First-principles data

ζ′-Au5Sn
functional: AM05
electronic density of states near the Fermi level (within about 0.4 eV): 0.285 states/eV per atom

(100) Ti3GaC surface (space group P4/mbm), 11.6 Å thick layer
functional: r2SCAN meta-GGA
average nearest-neighbor distance ⟨d_NN⟩: 2.185 Å
slab thickness d between the centres of the outermost atoms: 10.84 Å
minimum atomic pair distance r_min: 1.947 Å

CdHgZn2Te4 (space group P-4m2), Sb substituting for Hg, 1 in 4
functional: SCAN+rVV10
remark: doubtful: it includes the strain energy of another functional's geometry
substitution energy E_sub: 2.1 eV

(100) Ni5Sn surface (space group Cmmm), 7.3 Å thick layer
functional: r2SCAN meta-GGA
electronic density of states near the Fermi level (within about 0.2 eV): 1.109 states/eV per atom
spin polarization ratio near the Fermi energy: -55.74 %
largest atomic spin magnetic moment: 0.540 Bohr magnetons

Mn6IrCo (space group P-6m2), Pd-for-Co substitution (PdCo), 1/6 substitution
functional: HSE06 hybrid DFT
substitution energy E_sub: -1.2 eV

KMgTlSiTe4 (space group I222), Se-for-Te substitution (SeTe), 1/16 substitution
functional: HSE06 hybrid DFT
lattice constant a: 7.061 Å
lattice parameter b: 8.546 Å
lattice parameter c: 8.632 Å
average nearest-neighbor distance at the 2-coordinate dopant site: 2.452 Å
ΔV_atom/V_atom: -0.663 %

(11-20) La2ZnVO6 surface (space group R-3), 5.6 Å thick layer
functional: HSE12
magnetization M: 0.1 μ_B/atom

trititanium aluminide (Ti3Al) (space group I4/mmm), (100) facet, 5.9 Å thick layer
functional: HSE06 hybrid DFT
remark: doubtful: it includes the strain energy of another functional's geometry
surface energy: 2.0 J m-2

In4NAs3 (space group P21), neutral In vacancy (site 4 of 4), 32-atom cell, from the pure elements
functional: MACE-MPA-0 (machine-learned potential)
formation energy: 1.1 eV

ScGaO3 (space group R3), neutral Ga-on-Sc antisite (GaSc) (site 1 of 2), 40-site supercell
functional: HSE06 hybrid DFT
computed widest DOS gap near the Fermi level E_F: 5.603 eV
computed energy separation between the highest filled and lowest empty states: 5.603 eV

MgNi2P2 (space group I4/mmm), Fe-for-Ni substitution (FeNi), 1/10 substitution
functional: DFT (PBEsol)
electronic density of states near the Fermi level (within about 0.4 eV): 0.455 states/eV per atom

Ru5Si3 (space group P63/mcm), neutral Si vacancy, 32-atom cell
functional: HSE06 hybrid DFT
electronic density of states near the Fermi level (within about 0.4 eV): 0.472 states/eV per atom